Simulation summary

r²SCAN predicts that cleavage fracture on a (100) plane decorated with P_Mo substitutional defects in molybdenum (Mo) (Im-3m, no. 229) (1 P per 4 primitive in-plane unit cells (planar density 2.52 × 10¹⁴ cm⁻²), electrically neutral cell, fracture plane between layers initially 1.58 Å apart) (remark: r2SCAN probably overstates the clean faces' magnetism) has a traction at a rigid opening displacement of 2.2 Å of 10.7 GPa.
r²SCAN predicts that cleavage fracture on a (0001) plane decorated with Fe_Ru substitutional defects in ruthenium (Ru) (P6_3/mmc, no. 194) (1 Fe per 4 primitive in-plane unit cells (planar density 3.95 × 10¹⁴ cm⁻²), electrically neutral cell, fracture plane between layers initially 2.13 Å apart) has a traction at a rigid opening displacement of 2.2 Å of 7.42 GPa.